Simulation summary

Q: What does our DFT code (PBEsol) give for GaN: GaN with 1 Si added and 2 Ga removed, in charge state −2, structure ce1e17?
A: The energy difference ΔE with respect to the starting configuration is -0.53 eV.

Task: estimate the PBEsol result for ThRuZn (Pnma).
Answer: crystal density 11.52 g cm⁻³ and DOS(E$_F$) 0.51 per eV per atom

In the lab, Al2O3 (R-3c) shows a mean surface energy of 1 J/m² (from equilibrium with liquid nickel, sessile drop).
Q: What does r2SCAN give for the (11-23) surface of alpha-Al2O3 (R-3c)?
A: The surface energy is 2.16 J m⁻².

Task: estimate the derived from our DFT code (HSE06), and from the study of self-trapping (r²SCAN, with the carrier's self-interaction removed) result for K2S (Fm-3m).
Answer: computed energy gap minus the level depth of the self-trapped hole polaron 2.39 eV

Q: What does the study of doping limits (r²SCAN+rVV10, against HSE06's band edges) give for Sr$_3$Sn$_4$Se$_7$ (No. 1)?
A: The p-type Fermi-level pinning energy above the valence-band maximum is -0.62 eV and the n-type doping limit below the CBM is 0.70 eV.

Q: What does r²SCAN+rVV10 give for the (0001) facet of Li$_{12}$Te$_5$I$_2$ (No. 166)?
A: The VBM depth below vacuum is 5.96 eV.

Task: estimate the DFT code (PBEsol) result for Si: silicon with 1 C, 1 O and 2 Si added, structure 3d2fd2.
Answer: energy difference ΔE with respect to the starting configuration -0.21 eV

Q: What does r2SCAN give for ErCuSb$_2$ (No. 129)?
A: The average volume per atom is 22.3 Å³ per atom.

Task: estimate the r2SCAN result for W$_3$ReSiAs$_5$ (No. 8).
Answer: ΔH$_f$ -0.13 eV per atom

Q: What does r²SCAN+rVV10 give for gamma-aluminum oxyhydroxide (No. 36)?
A: The self-trapped hole level depth is 2.92 eV and the STH binding energy is 0.71 eV.

Q: What does VASP (r²SCAN) give for cadmium-doped InP (dopant concentration 2×10¹⁶/cm³, strain +0.6%)?
A: The impurity binding energy is 42.1 meV, the root-mean-square radius √⟨r²⟩ is 2.42 nm and the temperature at which carriers freeze out is 119 K.

Q: What does r2SCAN give for YAcSe$_2$ (No. 166)?
A: The ΔH$_f$ is -2.07 eV per atom.

Task: estimate the RPBE result for the (101) facet of LaRhGa (No. 62) (remark: on (101), nearest to Ga and Rh).
Answer: final-state energy E$_{FS}$ for N$_2$ dissociation (adjacent fragments, RPBE) -0.37 eV

Task: estimate the r2SCAN result for ZrCu4In (F-43m).
Answer: average volume per atom 14.5 Å³ per atom

Task: estimate the r2SCAN result for TaO(PO$_4$) (tantalum oxyphosphate) (No. 63).
Answer: ΔH$_f$ -2.81 eV per atom

Task: estimate the RPBE result for the (101) facet of ZrCuSn (No. 62).
Answer: C adsorption energy (RPBE) 1.39 eV

Task: estimate the r²SCAN+rVV10, against HSE06's band edges result for the point defect $\mathrm{H_{i}}$ in KIO$_3$ (potassium iodate) (No. 198).
Answer: H$_i$ donor level below the CBM 2.10 eV, acceptor transition level relative to the valence band maximum 4.13 eV and depth of the defect's deepest level from the nearer band edge 2.10 eV

Q: What does band alignment in G0W0 (on r²SCAN's bands) give for the (0001) facet of PbZn$_4$Cl$_{12}$ (No. 149)?
A: The G0W0 ionization potential is 9.58 eV and the EA (G0W0, most stable surface) is 6.04 eV.

Task: estimate the r2SCAN result for Hg3Zn (P63/m).
Answer: average volume per atom 22.9 Å³ per atom

Task: estimate the r2SCAN result for NaH (P63/mmc).
Answer: computed minimum vertical gap between the valence and conduction bands 4.79 eV

Q: What does r²SCAN+rVV10 give for Rb3PS4 (Pnma)?
A: The computed minimum vertical gap between the valence and conduction bands is 3.37 eV.

Task: estimate the HSE06 result for Ag2Au3S5 (C2/m).
Answer: computed minimum vertical gap between the valence and conduction bands 1.74 eV and computed band gap with SOC 0.89 eV

Task: estimate the r2SCAN result for LiAlS2 (P3m1).
Answer: net magnetization 0.00 μB/atom

In experiments on Ba(BrO3)2·H2O (C2/c), the formation enthalpy is -252.1 kcal/mol for Ba(BrO3)2(H2O) (298 K).
Task: estimate the r2SCAN result for Ba(BrO3)2·H2O (C2/c).
Answer: ΔH$_f$ -0.83 eV per atom

Q: What does HSE06 give for AsClF4 (P1)?
A: The computed energy band gap is 5.56 eV.

Q: What does r2SCAN give for DyNi2Sb2 (P4/nmm) (remark: 4f moments left out)?
A: The net magnetization is 0.00 μB/atom.

Q: What does r²SCAN+rVV10 give for MnClF (P3m1)?
A: The average volume per atom is 16.8 Å³ per atom.

Task: estimate the r2SCAN result for the (01-11) surface of BaTh2As3 (P-3m1).
Answer: WF 2.50 eV

Experimentally, UGa2 (P6/mmm) has a density of 10.3 g/cm³ (AlB2 type, 298 K, X-ray density, X-ray diffraction).
Task: estimate the r2SCAN result for UGa$_2$ (No. 191).
Answer: crystal density 9.82 g cm⁻³, cohesive energy per atom 4.10 eV per atom and DOS(E$_F$) 0.637 per eV per atom

In the lab, ZrBeSi (P63/mmc) shows a density of 4.95 g/cm³ (filled NiAs type, X-ray diffraction).
Task: estimate the r²SCAN+rVV10 result for ZrBeSi (P63/mmc).
Answer: crystal density 4.91 g cm⁻³, energy relative to competing phases -104 meV/atom, cohesive energy per atom 5.69 eV per atom and DOS(E$_F$) 0.14 per eV per atom

Q: What does VASP (PBEsol with hybrid band edges) give for Al-doped 4H-SiC (10^18.82 cm⁻³) grown at 2100 °C with an anion share of 1 (remark: in holes, at the solubility limit)?
A: The log10 of the doping limit in cm⁻³ is 17.86.

Q: What does PBE give for YZrAs (No. 129)?
A: The ΔH$_f$ is -1.01 eV per atom.